First-principles data

Compound, Space group, Theory, Result
HfZrAl2, P4/mmm, r2SCAN meta-GGA, Hf 5d orbital occupancy per atom 3.2; DOS-weighted average of E − EF over occupied Hf 5d states -1.95 eV; Zr 4d orbital occupancy per atom 3.2; DOS-weighted average of E − EF over occupied Zr 4d states -1.74 eV; Al 3p orbital occupancy per atom 2.2; DOS-weighted average of E − EF over occupied Al 3p states -2.80 eV
Hg4Te3Se, Pmn21, r2SCAN+rVV10, Se 4p orbital occupancy per atom 5.0; DOS-weighted average of E − EF over occupied Se 4p states -2.83 eV
CoFeV4O12, P1, r2SCAN+U, O 2p orbital occupancy per atom 4.8; centre of gravity of the occupied O 2p states with respect to the top of the valence band -4.17 eV
Ti2Zn3Ga3, Pmmm, r2SCAN meta-GGA, Ti 3d orbital occupancy per atom 3.3; DOS-weighted average of E − EF over occupied Ti 3d states -1.72 eV; Zn 3d orbital occupancy per atom 9.9; DOS-weighted average of E − EF over occupied Zn 3d states -7.67 eV; Ga 4s orbital occupancy per atom 1.2; DOS-weighted average of E − EF over occupied Ga 4s states -6.93 eV
Cs4CuAgAs2, C2/m, r2SCAN+rVV10, Cs 5p orbital occupancy per atom 5.9; centre of gravity of the occupied Cs 5p states with respect to the top of the valence band -9.92 eV; Cu 3d orbital occupancy per atom 9.8; centre of gravity of the occupied Cu 3d states with respect to the top of the valence band -1.98 eV; Ag 4d orbital occupancy per atom 9.8; centre of gravity of the occupied Ag 4d states with respect to the top of the valence band -4.30 eV
Y6WBi2, P-62m, r2SCAN+rVV10, Y 4d orbital occupancy per atom 2.0; DOS-weighted average of E − EF over occupied Y 4d states -1.56 eV; W 5d orbital occupancy per atom 5.1; DOS-weighted average of E − EF over occupied W 5d states -1.25 eV; Bi 6s orbital occupancy per atom 1.6; DOS-weighted average of E − EF over occupied Bi 6s states -11.31 eV
CrNi5Zn4, P4/mmm, r2SCAN meta-GGA, Cr 3d orbital occupancy per atom 5.1; DOS-weighted average of E − EF over occupied Cr 3d states -2.14 eV; Ni 3d orbital occupancy per atom 9.0; DOS-weighted average of E − EF over occupied Ni 3d states -1.80 eV; Zn 3d orbital occupancy per atom 10; DOS-weighted average of E − EF over occupied Zn 3d states -7.43 eV
RbK2CoH6, Fm-3m, r2SCAN meta-GGA, H 1s orbital occupancy per atom 1.4; centre of gravity of the occupied H 1s states with respect to the top of the valence band -2.53 eV
MoFeRh14, P4/mmm, r2SCAN meta-GGA, Mo 4d orbital occupancy per atom 5.0; DOS-weighted average of E − EF over occupied Mo 4d states -3.37 eV; Fe 3d orbital occupancy per atom 6.4; DOS-weighted average of E − EF over occupied Fe 3d states -3.68 eV; Rh 4d orbital occupancy per atom 8.2; DOS-weighted average of E − EF over occupied Rh 4d states -3.08 eV
RbH2I3O9, P1, r2SCAN meta-GGA, Rb 4p orbital occupancy per atom 6.0; centre of gravity of the occupied Rb 4p states with respect to the top of the valence band -8.25 eV; H 1s orbital occupancy per atom 0.3; centre of gravity of the occupied H 1s states with respect to the top of the valence band -6.53 eV; I 5p orbital occupancy per atom 2.3; centre of gravity of the occupied I 5p states with respect to the top of the valence band -4.95 eV
C26H16N2S2, P-1, r2SCAN+rVV10, S 3p orbital occupancy per atom 3.8; centre of gravity of the occupied S 3p states with respect to the top of the valence band -4.03 eV
Hf2TiIn, I4/mmm, r2SCAN meta-GGA, In 5p orbital occupancy per atom 2.6; DOS-weighted average of E − EF over occupied In 5p states -2.59 eV